At the HISS level, Sc8BiSbTe6 in Fmm2 (remark: doubtful: it includes the strain energy of another functional's geometry) shows a Sc4SbTe3–Sc4BiTe3 mixing energy (Pmm2 endmembers as reference) of -0.295 meV per atom.